When the rhombohedral ZrSnO3(0001) surface (R-3) is calculated with r2SCAN (remark: on (0001), next to O and Sn), the r2SCAN E_act for surface dissociation of H2 (gas-phase initial state) is 1.06 eV, the H2 dissociated-state energy with the fragments next to each other (r2SCAN meta-GGA) is 1.00 eV and the transition-state energy ETS for dissociative adsorption of H2 (r²SCAN) is 1.06 eV. We ran r2SCAN on MgBe3S4 (Pmn21) (remark: no self-trapped carrier was found) and found that its hole self-trapping energy is 0.00 eV. When hexagonal Mn2AlC (P6_3/mmc) is calculated with r2SCAN, the maximum on-site magnetic moment is 2.34 μB, the magnetisation μ0M is 0.00 T, the absolute spin polarisation at the Fermi level is 0.00 % and the min(E_non-FM) − EFM is -31 meV per magnetic atom. We ran PBEsol on monoclinic CaLaCo2Al4 (P2_1/m) and found that its bulk modulus is 71 GPa. When triclinic Mn6VSi11O30 (P-1) is calculated with r2SCAN+U, the enthalpy of formation is -2.76 eV/atom. When K2ZnO2 (I4/mmm) is calculated with revTPSS, the enthalpy of formation is -1.25 eV/atom. We ran r2SCAN on rhombohedral Zr3Hg2N2 (R-3m) and found that its magnetization M is 0.00 μ_B/atom. We ran r2SCAN on rhombohedral CaPbScTaO6 (R3) and found that its enthalpy of formation is -3.03 eV/atom.